DFT results

PBEsol+D3 gives orthorhombic Al$_{3}$PAs$_{2}$ [Cmc2$_{1}$] (uniaxial strain ∥ [010]: +3%) a calculated VBM–CBM gap of 1.44 eV.